First-principles data

According to DFT-r2SCAN, bismite (bismuth oxide) (under uniaxial strain of +1% in the [100] direction) has a distance from bismuth to the furthest atom in its first coordination sphere of 2.838 Å and an average Poisson strain of -0.447 %.